Q: What does vdW-DF2 give for WZrMo$_2$S$_8$ [P$\bar{6}$m2, no. 187]?
A: The mean atomic volume is 21 A^3/atom.